DFT (r2SCAN) run on Ga4AlP5 (R3m) finished: a-axis length = 3.859 angstrom, lattice parameter c = 47.25 angstrom, crystal density = 3.766 g/cc, average distance from each atom to its closest neighbor = 2.362 angstrom
PBEsol+SOC run on SrCo3AlGa (P63/mmc) finished: theoretical VBM–CBM gap = 0.00 eV
DFT (LDA) run on rhombohedral GaBP2 (R3m), (10-10) in-plane biaxial strain of +0.5% finished: energy difference ΔE with respect to the unstrained lattice = 0.624 meV per atom, average in-plane stress (σ_xx + σ_yy)/2 (tensile > 0) = 1.371 GPa
DFT (PBEsol) run on monoclinic CuGeSiP3 (Cm) finished: lowest zone-centre optic mode frequency (negative when imaginary) = 78.66 1/cm, average lattice thermal conductivity at 300 K = 28.83 W/m·K, mean phonon thermal conductivity κ_ph at 300 K, excluding phonon-isotope scattering = 29.72 W/m·K
DFT (PBEsol) run on ZrNiCuSi2 (I-4m2), +2.4% uniaxial strain along [100] finished: density of states N(E) averaged over approximately E_F ± 0.2 eV = 0.279 states/eV per atom, energy difference ΔE with respect to the unstrained lattice = 4.701 meV per atom, longitudinal stress in uniaxial tension (+) or compression (−) = 4.700 GPa
DFT (LDA) run on tetragonal CdZnPb2Bi4 (I-4) finished: lowest zone-centre optic mode frequency (negative when imaginary) = 19.00 1/cm
rVV10 run on TaRh2 (Cmmm), +1.6% biaxial strain in the (001) plane finished: density of states N(E) averaged over approximately E_F ± 0.2 eV = 0.482 states/eV per atom
DFT (r2SCAN) run on orthorhombic CaPd2 (Imma) finished: lowest zone-centre optic mode frequency (negative when imaginary) = 50.51 1/cm
hybrid DFT (HSE06) run on AuCu4In (F-43m) finished: density of states N(E) averaged over approximately E_F ± 0.2 eV = 0.340 states/eV per atom
DFT (r2SCAN) run on hexagonal Y3PtAl3Sn2 (P-62m) finished: crystal density = 6.563 g/cc, average distance from each atom to its closest neighbor = 2.809 angstrom, a-axis length = 7.261 angstrom, lattice parameter c = 4.323 angstrom, mean distance d_avg of the 9 nearest atoms from the Pt site = 2.759 angstrom
hybrid DFT (HSE06) run on tetragonal VCoGa2 (P4/mmm) finished: lowest zone-centre optic mode frequency (negative when imaginary) = 158.7 1/cm
DFT (PBEsol) run on LuNbO4 (P2/c) finished: lowest zone-centre optic mode frequency (negative when imaginary) = 109.3 1/cm, average lattice thermal conductivity at 300 K = 5.426 W/m·K, mean phonon thermal conductivity κ_ph at 300 K, excluding phonon-isotope scattering = 5.428 W/m·K
rVV10 run on ZrHfSe2Te2 (P2/m) finished: volume = 28.9 Å3/atom
DFT (PBEsol) run on rhombohedral ordered Mg0.2Hg0.8Se (R3m) (remark: without LO-TO splitting) finished: maximum zone-center phonon frequency (no LO-TO splitting) = 279 1/cm
DFT (r2SCAN) run on rhombohedral HgZn4Se2Te3 (R3m), +1.2% [11-20] uniaxial strain finished: lattice parameter c = 52.40 angstrom, crystal density = 6.028 g/cc, average distance from each atom to its closest neighbor = 2.579 angstrom, distance from selenium to the closest atom in its first coordination shell = 2.461 angstrom, largest Se–ligand distance in the first coordination shell = 2.643 angstrom, average lateral strain = -0.352 %
r²SCAN+D3(BJ) run on trigonal Ge3Ga3Sb3SeS2 (P31m), +2% [11-20] uniaxial strain finished: lowest zone-centre optic mode frequency (negative when imaginary) = 55.70 1/cm
DFT (r2SCAN) run on Au2ZnGeS4 (I-42m) finished: crystal density = 6.479 g/cc, average distance from each atom to its closest neighbor = 2.330 angstrom, a-axis length = 5.361 angstrom, lattice parameter c = 11.78 angstrom, mean distance d_avg of the 4 nearest atoms from the Au site = 2.498 angstrom
hybrid DFT (HSE06) run on tetragonal SrAgCuSi2 (I-4m2) finished: bulk modulus B = 79 GPa
DFT (LDA) run on trigonal Rh2In3 (P-3m1), -0.8% [0001] uniaxial strain finished: volume = 18.4 Å3/atom
DFT (r2SCAN) run on rhombohedral Fr4ZnSb2 (R-3m) finished: theoretical direct band gap = 1.050 eV
SevenNet-0 (machine-learned potential) run on tetragonal CoIn2 (I4/mcm) finished: modulus of rigidity (Hill average) = 18.76 GPa, Hill-averaged Young's modulus = 50.92 GPa, C11 = 97.26 GPa, C12 = 52.31 GPa, C13 = 44.20 GPa, C33 = 69.27 GPa
HSE06+D3(BJ) run on Na2Bi2O2SSe (P4mm) finished: theoretical VBM–CBM gap = 1.71 eV
DFT (r2SCAN) run on trigonal Cs2LiInCl6 (P-3m1) finished: lowest zone-centre optic mode frequency (negative when imaginary) = 36.10 1/cm, average electronic part of the relative permittivity = 2.751, static refractive index n(0) averaged over directions = 1.659, n_e − n_o = 0.009
DFT (PBEsol) run on rhombohedral CdLa2SiO6 (R-3) finished: lowest zone-centre optic mode frequency (negative when imaginary) = 91.45 1/cm
DFT (PBEsol) run on Cd3Mg3S2Se4 (P3m1) finished: harmonic average of the effective mass of holes over crystal directions = 0.438 m_0, modulus of rigidity (Hill average) = 15.35 GPa, Hill-averaged Young's modulus = 41.94 GPa, C11 = 74.48 GPa, C12 = 44.57 GPa
MACE-MPA-0 (machine-learned potential) run on orthorhombic La3Ni2 (Fmmm) finished: volume = 25.6 Å3/atom
PET-OMAD-S (machine-learned potential) run on ScAgS2 (C2) finished: lowest zone-centre optic mode frequency (negative when imaginary) = 52.71 1/cm
MS0 run on monoclinic NbMoSi4 (C2/m), pressurized to 4.5 GPa finished: density of states N(E) averaged over approximately E_F ± 0.2 eV = 0.265 states/eV per atom
DFT (PBEsol) run on RuAl3 (Pm-3n) (remark: without LO-TO splitting) finished: maximum zone-center phonon frequency (no LO-TO splitting) = 576 1/cm
HISS run on cubic MgCoSb (F-43m) (remark: without LO-TO splitting) finished: maximum zone-center phonon frequency (no LO-TO splitting) = 269 1/cm
DFT (r2SCAN) run on Al2SSe2 (Cc) (remark: doubtful: two programs disagree under PBEsol) finished: average distance from each atom to its closest neighbor = 2.282 angstrom
WC run on ZrSnTaSe4Te2 (Cm) (remark: doubtful: it includes the strain energy of another functional's geometry) finished: ΔH_f = -0.68 eV atom⁻¹